| Compound | Symmetry | Case | Theory | Remark | Result |
|---|---|---|---|---|---|
| LiCuB2Si2 | P-3m1, #164 | - | DFT-PBE | - | average DOS within approximately ±0.2 eV of the Fermi level 0.164 states/eV per atom |
| Zn10SSe8Te | Cm, #8 | under biaxial strain of -3% in the (001) plane, other dimensions fixed | PET-MAD-S 1.6 (machine-learned potential) | - | energy relative to the unstrained structure 19.72 meV per atom; average in-plane normal stress (+ tensile, − compressive) -4.894 GPa |
| HfTi3Si4 | Pm, #6 | - | DFT (LDA) | - | formation enthalpy -0.88 eV/atom |
| InBGe | P63/mmc | - | DFT-PBEsol | doubtful: the k-mesh, or the interpolation on it, may be too coarse | average DOS within approximately ±0.2 eV of the Fermi level 0.292 states/eV per atom |